Computed values

formula & space group & theory & remark & result \\
\hline
Ba4Sr2La2Co4O15 & Cc & r2SCAN+U shifted to the HSE06 gap & - & refractive index at 589 nm at 7° to the c axis 2.08; index of refraction along b at a wavelength of 589 nm 2.13; refractive index (589 nm, nearly ⊥ bc plane) 2.14 \\
NiAuZn & I4mm & r2SCAN meta-GGA & - & colour parameter L* 79; a* 3; CIELAB b* 5; CIELAB chroma C* 6 \\
ScMgGa3 & Cmcm & r2SCAN meta-GGA & - & volume per atom 18.0 Å^3/atom \\
Sr2AgGaF8 & C2/m & r2SCAN meta-GGA & - & linear pressure coefficient of E_g 15.7 meV/GPa; computed slope of E_g versus the natural logarithm of volume -0.79 eV; computed hydrostatic deformation potential of the lowest direct gap (dE/d ln V) -0.91 eV; inverse volume compressibility 50.4 GPa \\
Sr3In & P4/mmm & r2SCAN meta-GGA & - & unscreened free-electron (Drude) plasma energy 3.43 eV; lowest-energy plasmon 8.72 eV; localized surface plasmon resonance quality factor −ε_1/ε_2 at 633 nm 1.3; absorptance averaged over the solar spectrum in the opaque limit 34 %; light transmittance τ_v of a 10 nm layer 61 %; width of the energy range where the principal components of Re ε differ in sign 0.00 eV \\
C6H5Cl3KNO5Ru & P-1 & r2SCAN+rVV10 & - & hole effective mass at 22° from [11−1] 9.8 m₀; hole effective mass at 6° from [011] 37 m₀; hole effective mass at 14° from [1−11] 38 m₀ \\
CaPaO2N & I4/mcm & r2SCAN meta-GGA & - & electron DOS effective mass 4.9 m₀; effective density of states in the conduction band at room temperature 2.7e+20 cm⁻³; energy difference between the first and second conduction bands 0.17 eV; hole effective mass 0.98 m₀; DOS effective mass m*_DOS (holes) 1.8 m₀; effective density of states in the valence band at room temperature 6.3e+19 cm⁻³ \\
VGeSi & P3212 & r2SCAN meta-GGA & - & resistivity × MFP, worst axis 25.7 ×10⁻¹⁶ Ω m²; degree of spin polarization of the current -34 % \\
ZrNi2B2 & Cmc21 & r2SCAN meta-GGA & - & reflectance at 450 nm 46 %; reflectance at 550 nm 55 %; reflectance at 633 nm 57 %; reflectance at 650 nm 57 % \\
TmMnGe & Pnma & r2SCAN meta-GGA & metallic, and in good metals electrons carry most of the heat & Pugh's ductility index (B/G) 1.41; longitudinal elastic wave velocity (v_l) 4.43 km/s; transverse speed of sound 2.68 km/s; Debye-averaged speed of sound 2.96 km/s; Debye temperature θ_D 329 K; minimum lattice thermal conductivity κ_min 0.76 W/(m K) \\
Ba4B2ON4 & Cmce & r2SCAN meta-GGA & - & mean Ba Bader volume 25.2 Å^3; mean B Bader volume 3.4 Å^3; mean O Bader volume 14.9 Å^3; mean N Bader volume 22.2 Å^3 \\
NbBe3 & R-3m & r2SCAN meta-GGA & - & Be–Be nearest-neighbor distance 2.15 Å; distance between the nearest niobium and beryllium atoms 2.59 Å \\